SrCuTeF (space group No. 129) by DFT-HSE06 => calculated E_gap 2.54 eV